Within DFT-r2SCAN, KZn(HPO4)(H2PO4)·H2O (P-1, triclinic) is found to have a maximum polar-mode LO frequency ω$_{LO}$ of 3591 1/cm. Within DFT-r2SCAN, LT-Mg$_{2}$NiH$_{4}$ is found to have a maximum polar-mode LO frequency ω$_{LO}$ of 1813 1/cm. Within DFT-r2SCAN, B2SeS2 (I41md) is found to have a maximum polar-mode LO frequency ω$_{LO}$ of 828 1/cm. Within DFT-r2SCAN, KP$_{4}$N$_{7}$ (Pnma, no. 62) is found to have a maximum polar-mode LO frequency ω$_{LO}$ of 1360 1/cm. AgZn$_{2}$AlSe$_{4}$ (silver zinc aluminum selenide) (I-42m, no. 121) was studied in DFT-r2SCAN, where its maximum polar-mode LO frequency ω$_{LO}$ equals 384 1/cm. Within DFT-r2SCAN, Y$_{2}$WO$_{6}$ (yttrium tungsten oxide) (P2/c, no. 13) is found to have a maximum polar-mode LO frequency ω$_{LO}$ of 857 1/cm. Er$_{3}$CuSiS$_{7}$ (P6$_{3}$, no. 173) was studied in DFT-r2SCAN, where its maximum polar-mode LO frequency ω$_{LO}$ equals 572 1/cm. Within DFT-r2SCAN, Y$_{2}$VO$_{4}$(AsO$_{4}$) (I-4m2, no. 119) is found to have a maximum polar-mode LO frequency ω$_{LO}$ of 953 1/cm. Li$_{3}$Sr$_{2}$NbN$_{4}$ (lithium strontium niobium nitride) (Pnnm, no. 58) was studied in DFT-r2SCAN, where its maximum polar-mode LO frequency ω$_{LO}$ equals 801 1/cm. Within r2SCAN and r2SCAN+rVV10, Na2H2P2O6·6H2O (C2/c) is found to have a maximum polar-mode LO frequency ω$_{LO}$ of 3645 1/cm. PrBi$_{2}$O$_{4}$I (P4/mmm, no. 123) was studied in DFT-r2SCAN, where its maximum polar-mode LO frequency ω$_{LO}$ equals 509 1/cm. Within DFT-r2SCAN, BaSi$_{2}$O$_{2}$N$_{2}$ (Cmc2$_{1}$, no. 36) is found to have a maximum polar-mode LO frequency ω$_{LO}$ of 1087 1/cm. Within r2SCAN+U and HSE06, triclinic NaTiSi$_{2}$O$_{6}$ is found to have a maximum polar-mode LO frequency ω$_{LO}$ of 1164 1/cm. Within DFT-r2SCAN, SmBi2O4Br (P4/mmm) is found to have a maximum polar-mode LO frequency ω$_{LO}$ of 524 1/cm. Within r2SCAN and r2SCAN+rVV10, Rb$_{4}$In$_{2}$S$_{5}$ (rubidium indium sulfide) (P-1, no. 2) is found to have a maximum polar-mode LO frequency ω$_{LO}$ of 367 1/cm. Within DFT-r2SCAN, YAgSnS4 (Imma) is found to have a maximum polar-mode LO frequency ω$_{LO}$ of 330 1/cm. Within DFT-r2SCAN, TlBa$_{2}$(OH)$_{7}$ (C2/c, no. 15) is found to have a maximum polar-mode LO frequency ω$_{LO}$ of 3778 1/cm. CuScSeS (C2/m) was studied in DFT-r2SCAN, where its maximum polar-mode LO frequency ω$_{LO}$ equals 342 1/cm. Sr2MgBiP (Cmc21, no. 36) was studied in r2SCAN and r2SCAN+rVV10, where its maximum polar-mode LO frequency ω$_{LO}$ equals 298 1/cm. Within r2SCAN and HSE06, Gd3YO6 (R-3) is found to have a maximum polar-mode LO frequency ω$_{LO}$ of 614 1/cm. Within DFT-r2SCAN, Sc$_{2}$Ti$_{2}$O$_{5}$Se$_{2}$ (I4/mmm, no. 139) is found to have a maximum polar-mode LO frequency ω$_{LO}$ of 1018 1/cm. Within r2SCAN+U and HSE06, monoclinic La$_{2}$ZnMnO$_{6}$ is found to have a maximum polar-mode LO frequency ω$_{LO}$ of 682 1/cm. Within DFT-r2SCAN, BaBi$_{6}$O$_{4}$(PO$_{4}$)$_{4}$ (P-1, no. 2) is found to have a maximum polar-mode LO frequency ω$_{LO}$ of 1115 1/cm. Within r2SCAN+rVV10 and HSE06, CuAuF$_{5}$ (copper gold fluoride) (C2/c, no. 15) is found to have a maximum polar-mode LO frequency ω$_{LO}$ of 641 1/cm.